First-principles data

* LiCaAlF6 (space group P312): RPBE (remark: doubtful: it includes the strain energy of another functional's geometry) energy difference ΔE with respect to the P-31c ordered configuration 1.797 meV/atom